DFT results

With r²SCAN, we obtain for Fe4Si [I4/m] a magnetization M of 2.0 μB/atom. With r²SCAN, we obtain for Al3Fe4V [P4/mmm] a magnetization M of 0.0 μB/atom. Calculations on Al2Ta2Ti5 [C2/m] with r²SCAN yield a magnetization M of 0.0 μB/atom. With r²SCAN+rVV10, we obtain for NbMnSe4 [C2/m] a magnetization M of 0.7 μB/atom. With r²SCAN, we obtain for Sc12Ni6Ag [Im-3] a magnetization M of 0.2 μB/atom. Calculations on NpBa2Rb3Se6 [C2/m] with r²SCAN+rVV10 yield a magnetization M of 0.0 μB/atom. Calculations on InZnTi3 [C2/m] with r²SCAN yield a magnetization M of 0.0 μB/atom. Calculations on Mg3LaRb2F12 [R-3m] with r²SCAN yield a magnetization M of 0.1 μB/atom. With r²SCAN, we obtain for In6AgSc5 [Immm] a magnetization M of 0.0 μB/atom. With r²SCAN, we obtain for CrLiNa2H6 [Fm-3m] a magnetization M of 0.0 μB/atom. Calculations on GaBa2F8 [P-1] with r²SCAN yield a magnetization M of 0.1 μB/atom. Calculations on Ca3Mn2Cu2As4 [P-3m1] with r²SCAN yield a magnetization M of 0.0 μB/atom. When Co11Y3B4 (P6/mmm) is measured, the saturation moment per atom is 0.261 μB. With r²SCAN, we obtain for Co11Y3B4 [P6/mmm] a magnetization M of 0.6 μB/atom. With r²SCAN, we obtain for RuCo3Zr2 [R-3m] a magnetization M of 0.6 μB/atom. Calculations on Al3CoSc4 [P4/mmm] with r²SCAN yield a magnetization M of 0.1 μB/atom. With r²SCAN+rVV10, we obtain for PuFeKSe3 [P21/m] a magnetization M of 0.0 μB/atom.